Simulation summary

PBE run on In4PSb3 in Pmm2, neutral In-on-P antisite defect (In_P), supercell of 32 atoms finished: mean outward shift of the defect site's first shell of neighbours = 0.191 Å, largest shift of a host atom = 0.294 Å
PBEsol run on Sc5InN6 in P2/m, neutral N monovacancy (V_N) (site 4 of 4), supercell of 24 atoms finished: mean outward shift of the defect site's first shell of neighbours = 0.071 Å, largest shift of a host atom = 0.076 Å